Simulation summary

Crystal	Space group	System	Theory	Remark	Result
Nb10Mo	C2/m	(001) surface, 12.3 Å film	HSE06	doubtful: it includes the strain energy of another functional's geometry	surface energy 2.55 J/m2
Sc₂NO	C2/c, No. 15	-	HISS	-	computed band gap 0.00 eV
BaCa4TeSe4	C2/m	-	PET-OMAD-S (machine-learned potential)	-	shear modulus (Hill average) 27.49 GPa; Young's modulus (Hill average) 68.17 GPa; highest zone-centre vibration of the computed cell 205.4 cm⁻¹; energy of mixing from BaCa4Te5 and BaCa4Se5 in the C2/m structure 6.586 meV/atom; Poisson's ratio (Hill average) 0.240; longitudinal speed of sound in a polycrystal 4.302 km/s
Fe₅Ir	Cmmm, No. 65	(100) facet, 4.0 Å thick film	HSE06	-	work function 4.89 eV
La2Pd5P2	P4/mmm	neutral P interstitial, 36-atom cell	HSE06	-	density of states within about 0.4 eV of the Fermi level 0.235 states/eV per atom
Zn₄SSe₂Te	I4̄, No. 82	neutral point defect Zn_{S}, 32-atom simulation cell, with respect to the elemental phases	PET-OMat-S+D3(BJ) (machine-learned potential)	-	defect formation energy 4.38 eV
YTi3O6	R3	-	r2SCAN	-	volume 11.2 Å³/atom
Sc₅CoNi₄	P4/mmm, No. 123	(110) facet, 8.8 Å thick film	PBEsol	-	work function 3.64 eV
Nb₄B₂SnP	P6̄m2, No. 187	neutral point defect V_{P}, 32-atom simulation cell, with respect to the elemental phases	PBEsol	-	defect formation energy 3.87 eV
Li2UMo2O10	P-1	neutral O vacancy (site 2 of 5), 30-atom cell, from the pure elements	r2SCAN	-	defect formation energy 5.01 eV
CaZn2P2	P-3m1	(10-11) surface, 6.1 Å film	PBEsol	-	surface energy 1.03 J/m2
Ta	Im-3m	Cr substituting for Ta, 1 in 32	AM05	-	density of states within about 0.4 eV of the Fermi level 1.278 states/eV per atom
ScTiSi	P4/nmm, No. 129	(001) facet, 7.2 Å thick film	vdW-DF-cx	-	work function 2.62 eV
Tb₂Mo₃Si₄	P2₁/c, No. 14	(010) facet, 6.8 Å thick film	PBEsol	-	surface energy 2.29 J/m2
MgCd₂ZnO₄	P1, No. 1	neutral point defect V_{Mg}, 32-atom simulation cell, with respect to the elemental phases	r2SCAN	-	defect formation energy 9.00 eV
InZnVF₆	P312, No. 149	-	PBEsol	-	lattice constant a 5.348 Å; lattice constant c 5.793 Å; density 3.994 g/cm³; mean distance to the nearest neighbour 2.040 Å; shortest distance between two atoms 1.942 Å